Task: estimate the LDA result for a sheet of MnSeTe in P3m1 (3 layers) (remark: doubtful).
Answer: magnetocrystalline anisotropy energy E_MCA (positive favors an easy axis) 0.094 meV atom⁻¹